Calculated properties

Measurements on BN (phase not stated) find a formation enthalpy of -60.7 kcal/mol (powder, 298 K, combustion calorimetry). When orthorhombic BN [Fmm2, orthorhombic] is calculated with GGA-PBE (remark: doubtful: it includes the strain energy of another functional's geometry), the ΔHf is -1.27 eV/atom.